PBEsol gives In5BP4Sb2 in Cm a formation energy per atom of 0.03 eV/atom.
SevenNet-l3i5 (machine-learned potential) predicts that rhombohedral RuGaF6 in R-3, No. 148 has a polycrystalline shear modulus in the Voigt-Reuss-Hill approximation of 30.68 GPa, a VRH Young's modulus of 72.26 GPa, a C11 of 67.60 GPa, a C12 of 0.26 GPa, a C13 of 34.57 GPa and a C33 of 92.81 GPa.